DFT results

With DFT-r2SCAN, we obtain for orthorhombic Na₂GeO₃ [Cmc2₁] a Fröhlich αe of 2.14, a large-polaron binding energy Ep (electrons) of 132.5 meV, an electron large-polaron effective mass of 0.659 m_e, an ε∞ (polaron model input) of 2.57, a static dielectric constant used in the polaron calculation of 5.7 and a mean longitudinal optical phonon energy ħω_LO of 60 meV.
With DFT-r2SCAN, we obtain for LiCaN [Pnma] a Fröhlich αe of 0.89, a large-polaron binding energy Ep (electrons) of 58.1 meV, an electron large-polaron effective mass of 0.378 m_e, a Fröhlich αh of 2.69, a hole Fröhlich polaron binding energy E_pol of 180.8 meV and a phonon-renormalized hole mass (Fröhlich polaron) of 4.993 m_e.